Computed values

TASK run on Bi2PbO5 in Cmc21 finished: harmonic mean of the directional hole effective masses = 2.225 mₑ